{"compound": "H2O* → OH* + H* on Ir(211) at a MeCp precoverage of 1.6 nm⁻²", "system": "periodic surface cell of 1.82 square nanometres", "method": "RPBE//rev-vdW-DF2", "activation energy (Ea) relative to the adsorbed reactant state [eV]": 0.55, "reverse barrier referenced to the products adsorbed separately [eV]": 1.23}
{"compound": "the reaction CH3CH(CH3)OH* → CH3CH(CH2)OH* + H* on Ru(0001) precovered with 2.9 tmm per nm²", "system": "1.02 nm² cell, tmm: trimethylenemethane", "method": "harmonic transition-state theory on RPBE//rev-vdW-DF2", "remark": "may be too fast, as any rise to the separated fragments isn't counted; the reactant is unbound in this method, so this means little", "log10 k_fwd (s⁻¹) at 200 °C": -17.4, "log10 k_fwd (s⁻¹) at 300 °C": -12.6, "log10 k_fwd (s⁻¹) at 400 °C": -9.1}
{"compound": "amorphous In-Ga-Zn-O (In:Ga:Zn = 2:3:1)", "system": "Ga atom (bonded to 4 O; 2.32 Å from the defect) at interstitial H (charge -1; as a hydroxyl; nearest metals Ga at 2.3 Å, Zn at 2.5 Å, Zn at 2.8 Å, Ga at 2.9 Å and In at 2.9 Å)", "method": "r2SCAN", "remark": "not checked against measurements; a learned potential made the glass; it may ionize in a larger cell; metals trap two of the electrons, and in HSE06 such forms are almost never as stable as charge +1; without the cell's charged background, about 0.2 eV higher per unit of positive charge; with the core hole its sign may differ", "Ga 1s XPS binding energy shift (initial-state approximation) referenced to the mean of all Ga sites in the defect-free film [eV]": 0.13, "initial-state Ga 1s core-level binding energy shift relative to the same atom in the defect-free structure [eV]": -0.13}
{"compound": "non-crystalline Al3O3N", "system": "reaction Al-O + NH3 → Al-NH2 + H-O of one molecule with one Al-O bond, a single 1.77 Å bond taken as typical, Al under attack has 3 Al–O and 1 Al–N bonds, leaving O bridges 3 Al with angles of 112° and 114° to the attacked bond", "method": "rev-vdW-DF2 on r2SCAN+rVV10 geometries", "remark": "barely checked against measurements; a learned potential made the glass; other bonds change too; probably about 0.2 eV too low, to judge by coupled cluster on molecules; the search is unsure in glasses with a metal; includes the molecule's move from another atom, where it may react more easily; the attacked bond doesn't fully break; a higher saddle may lie on the way", "activation energy Ea from the lowest-energy pre-reaction state at the bond [eV]": 2.43}